Simulation summary

Q: What does PBE+D3(BJ) give for Be2PI [P3m1] (on the lattice of Be2AsI)?
A: The lowest optical phonon frequency at Γ (imaginary shown as negative) is 73.17 cm-1, the average electronic part of the relative permittivity is 6.182, the n∞ (orientational average) is 2.486 and the linear birefringence (e-ray index minus o-ray index) is -0.132.